DFT-PBEsol run on Al3TaTi2 (space group #47) finished: unit-cell edge length a = 2.808 Å, lattice parameter b = 4.054 Å, lattice constant c = 8.392 Å, mass density = 6.216 g/cc, nearest-neighbor distance averaged over all atoms = 2.788 Å, min. internuclear distance = 2.788 Å
DFT-PBEsol run on MgO8Zn7 (space group #156), substitutional F impurity at the O site (site 7 of 8), substitution level 1/24 finished: unit-cell edge length a = 3.249 Å, lattice constant c = 20.91 Å, mean dopant–neighbour distance over the 4 closest atoms = 2.172 Å, lattice volume change on a per-atom basis = 1.325 %
DFT-PBEsol run on InN2Sc (space group #10) finished: unit-cell edge length a = 5.554 Å, lattice parameter b = 3.241 Å, lattice constant c = 7.934 Å
DFT-PBEsol run on TiBr3, Ru substituting for Ti in a sheet, 1 in 8 finished: unit-cell edge length a = 6.235 Å, distance between the outermost atomic planes = 3.308 Å, mean dopant–neighbour distance over the 6 closest atoms = 2.497 Å, per-atom area change ΔA/A_0 = -1.173 %
DFT-PBE run on AlB2-type yttrium diboride finished: unit-cell edge length a = 3.294 Å, lattice constant c = 3.859 Å, mass density = 5.062 g/cc, nearest-neighbor distance averaged over all atoms = 2.171 Å, average bond length from Y to its 12 closest atoms = 2.709 Å [experiment: a = 3.298 Å (AlB2 type), density = 5.05 g/cm³ (AlB2 type, calculated from the unit cell)]
DFT-PBEsol run on O9Sr3Ti2Zr (space group #147), substitutional Nb impurity at the Ti site, substitution level 1/6 finished: unit-cell edge length a = 5.626 Å, lattice constant c = 6.908 Å, mean dopant–neighbour distance over the 6 closest atoms = 1.972 Å, lattice volume change on a per-atom basis = 1.187 %
DFT-PBE run on CNbTa (space group #10) finished: unit-cell edge length a = 4.976 Å, lattice parameter b = 3.130 Å, lattice constant c = 10.84 Å
DFT-PBE run on Ga3AsSb2 (space group P3m1), Te substituting for As, 1 in 4 finished: unit-cell edge length a = 4.347 Å, lattice constant c = 10.59 Å, mean dopant–neighbour distance over the 4 closest atoms = 2.803 Å, lattice volume change on a per-atom basis = 3.354 %